Computed values

When ordered PbGe0.5Sn0.5 in R-3m is calculated with PET-MAD-S 1.6 (machine-learned potential), the bulk modulus is 41 GPa. We ran DFT (PBEsol) on infinite-layer SrCuO2 in P4/mmm and found that its volume is 13 Å³ per atom. When NaInTiF6 in P312 is calculated with HSE06 hybrid DFT, the lowest optical phonon at the zone centre (negative if imaginary) is 44.88 cm⁻¹. We ran DFT (PBEsol) on CsRb2TlCl4 in P2/m (remark: without LO-TO splitting) and found that its top optical phonon is 150 cm⁻¹. We ran r2SCAN meta-GGA on IrPt2Al3 in Cmmm (fixed IrCu2Al3 cell) and found that its calculated band gap is 0.0 eV. When NiPd2In3 in P-3m1 is calculated with DFT (PBEsol), the energy of formation is -0.4 eV per atom. When Hf2Ti2AsSb in I4mm is calculated with HSE03, the volume is 19 Å³ per atom. When Y2ZrAs3 in I4/mmm is calculated with r2SCAN meta-GGA, the density is 5.943 g/cm³, the mean distance to the nearest neighbour is 2.798 Å, the lattice constant a is 4.026 Å, the lattice constant c is 17.02 Å and the mean distance from the As site to its 6 nearest neighbours is 2.844 Å.